Computed values

## a free-standing (100) film of 6 cation layers cut from polar orthorhombic (Pca21) ZrO2, polar axis c, 2×1 cell, bare
r2SCAN+rVV10 results
remark: not checked against measurements; the k-mesh can miss a band edge
mean IE of the two faces: 7.57 eV
electron affinity averaged over both surfaces: 3.57 eV
theoretical band gap (counting any surface states): 4.01 eV

## substrate-free HfO<sub>2</sub> film with a thickness of 4 cation layers, cut parallel to the (001) plane of the polar Pca21 crystal, polar axis [001], substitutions of 2 F for one O, 2 per side per 26 Å², surfaces named by the polarization before relaxation
HSE06 on r2SCAN+rVV10 geometries results
remark: not checked against measurements; the film left that phase as it relaxed, and what it became depends on the search; the k-mesh can miss a band edge
surface ionization energy at the positive end of the polarization: 8.57 eV
ionization potential (IP) of the negative polar face: 8.57 eV
electron affinity of the positive polar surface: 2.49 eV
electron affinity χ of the negatively poled surface: 2.49 eV
theoretical band gap (counting any surface states): 6.08 eV

## unsupported 8-cation-layer Hf<sub>0.5</sub>Zr<sub>0.5</sub>O<sub>2</sub> (010) slab cleaved from the monoclinic P21/c phase, bare, with alternating planes of hafnium and zirconium
one-shot HSE06 on r2SCAN+rVV10 orbitals and geometries results
remark: not checked against measurements; the k-mesh can miss a band edge
higher of the two faces' vacuum levels minus the valence band edge energy: 8.94 eV
E<sub>vac</sub> − E<sub>VBM</sub> at the surface with the lower E<sub>vac</sub>: 8.91 eV
electron affinity of the surface with the higher vacuum level: 3.69 eV
electron affinity (EA) on the lower-vacuum-level side: 3.66 eV
theoretical band gap (counting any surface states): 5.25 eV